Calculated properties

When the strontium yttrium telluride Sr2YTe3 in C2/m, monoclinic is calculated with r2SCAN+rVV10, the average volume of strontium atoms by Bader partitioning is 20.2 Å3, the average volume of yttrium atoms by Bader partitioning is 17.8 Å3 and the average volume of tellurium atoms by Bader partitioning is 47.9 Å3. When YPdCu4 in P-6m2 is calculated with DFT (r2SCAN), the average volume of yttrium atoms by Bader partitioning is 15.3 Å3, the average volume of palladium atoms by Bader partitioning is 18.4 Å3 and the average volume of copper atoms by Bader partitioning is 14.3 Å3. When La2Ni3Ga5 intermetallic in Ibam, orthorhombic is calculated with DFT (r2SCAN), the average volume of lanthanum atoms by Bader partitioning is 21.3 Å3, the average volume of nickel atoms by Bader partitioning is 16.1 Å3 and the average volume of gallium atoms by Bader partitioning is 17.4 Å3. We ran DFT (r2SCAN) on Ti3Al5 intermetallic in Cmmm, orthorhombic and found that its average volume of titanium atoms by Bader partitioning is 12.7 Å3 and its average volume of aluminum atoms by Bader partitioning is 17.8 Å3. We ran r2SCAN+rVV10 on Li2CaGeBr6 in C2/c, monoclinic and found that its average volume of lithium atoms by Bader partitioning is 3.9 Å3, its average volume of calcium atoms by Bader partitioning is 13.7 Å3, its average volume of germanium atoms by Bader partitioning is 18.2 Å3 and its average volume of bromine atoms by Bader partitioning is 40.8 Å3. When the barium silver germanide Ba3Ag2Ge3 in Cmcm, orthorhombic is calculated with DFT (r2SCAN), the average volume of barium atoms by Bader partitioning is 29.2 Å3, the average volume of silver atoms by Bader partitioning is 27.0 Å3 and the average volume of germanium atoms by Bader partitioning is 32.3 Å3. We ran r2SCAN+rVV10 on the cesium thallium gallium iodide CsTlGa2I8 in P-3, trigonal and found that its average volume of cesium atoms by Bader partitioning is 44.7 Å3, its average volume of thallium atoms by Bader partitioning is 33.7 Å3, its average volume of gallium atoms by Bader partitioning is 15.3 Å3 and its average volume of iodine atoms by Bader partitioning is 51.9 Å3. We ran DFT (r2SCAN) on the yttrium rhodium silicide Y3RhSi2 in Pnma, orthorhombic and found that its average volume of yttrium atoms by Bader partitioning is 17.1 Å3, its average volume of rhodium atoms by Bader partitioning is 24.5 Å3 and its average volume of silicon atoms by Bader partitioning is 30.0 Å3. When the rubidium barium uranium sulfide Rb2BaU2S7 in I4/mmm, tetragonal is calculated with r2SCAN+rVV10, the average volume of rubidium atoms by Bader partitioning is 29.9 Å3, the average volume of barium atoms by Bader partitioning is 28.1 Å3, the average volume of uranium atoms by Bader partitioning is 18.0 Å3 and the average volume of sulfur atoms by Bader partitioning is 32.9 Å3. When WO3 in Im-3 is calculated with DFT (r2SCAN), the average volume of tungsten atoms by Bader partitioning is 8.6 Å3 and the average volume of oxygen atoms by Bader partitioning is 14.3 Å3. When the yttrium manganese aluminum carbide Y2Mn4Al3C3 in C2/c, monoclinic is calculated with DFT (r2SCAN), the average volume of yttrium atoms by Bader partitioning is 14.1 Å3, the average volume of manganese atoms by Bader partitioning is 12.0 Å3, the average volume of aluminum atoms by Bader partitioning is 18.3 Å3 and the average volume of carbon atoms by Bader partitioning is 11.8 Å3. We ran DFT (r2SCAN) on TiTaSnC in P-6m2 and found that its average volume of titanium atoms by Bader partitioning is 9.8 Å3, its average volume of tantalum atoms by Bader partitioning is 14.1 Å3, its average volume of tin atoms by Bader partitioning is 24.2 Å3 and its average volume of carbon atoms by Bader partitioning is 12.5 Å3. When Cs2Na2IrO4 in C2/m is calculated with DFT (r2SCAN), the average volume of cesium atoms by Bader partitioning is 32.2 Å3, the average volume of sodium atoms by Bader partitioning is 8.3 Å3, the average volume of iridium atoms by Bader partitioning is 20.2 Å3 and the average volume of oxygen atoms by Bader partitioning is 15.9 Å3. When Sc8FeSn2 intermetallic in Immm, orthorhombic is calculated with DFT (r2SCAN), the average volume of scandium atoms by Bader partitioning is 15.1 Å3, the average volume of iron atoms by Bader partitioning is 36.6 Å3 and the average volume of tin atoms by Bader partitioning is 42.1 Å3. When KTcH2Br8 in P-1, triclinic is calculated with r2SCAN+rVV10, the average volume of potassium atoms by Bader partitioning is 22.0 Å3, the average volume of technetium atoms by Bader partitioning is 13.7 Å3, the average volume of hydrogen atoms by Bader partitioning is 4.9 Å3 and the average volume of bromine atoms by Bader partitioning is 37.8 Å3. When C10H6N12O8 in P2_1/c, monoclinic is calculated with r2SCAN+rVV10, the average volume of carbon atoms by Bader partitioning is 7.3 Å3, the average volume of hydrogen atoms by Bader partitioning is 5.6 Å3, the average volume of oxygen atoms by Bader partitioning is 14.3 Å3 and the average volume of nitrogen atoms by Bader partitioning is 12.7 Å3.